First-principles data

1. amorphous InGaZnO4 of low density (4.75 g/cm³), O atom (neighbours Ga at 1.96 Å (which has 5 O), In at 2.07 Å (5 O), In at 2.12 Å (4 O); H at 2.26 Å; 2.26 Å from the defect) at interstitial H (charge 0; as H on metal; nearest metals Zn at 1.8 Å, Zn at 1.8 Å, In at 2.7 Å, Ga at 2.9 Å and In at 3.1 Å): DFT (r2SCAN) (remark: a learned potential made the glass; the structure isn't a minimum in HSE06; this form is never the stable one in HSE06) net s spin on the atom (in its PAW sphere) 0.004 electrons, net p spin on the atom (in its PAW sphere) 0.103 electrons
2. amorphous Ga-Zn-O with Ga:Zn = 1:1, O atom (neighbours Ga at 1.84 Å (which has 4 O), Zn at 1.86 Å (3 O), Zn at 1.87 Å (4 O); 2.8 Å from the defect) at interstitial H (charge 0; as H on metal; nearest metals Zn at 1.8 Å, Zn at 1.9 Å, Zn at 3.0 Å, Ga at 3.2 Å and Zn at 3.3 Å): DFT (r2SCAN) (remark: a learned potential made the glass; the structure isn't a minimum in HSE06; this form is never the stable one in HSE06) net s spin on the atom (in its PAW sphere) 0.002 electrons, net p spin on the atom (in its PAW sphere) 0.085 electrons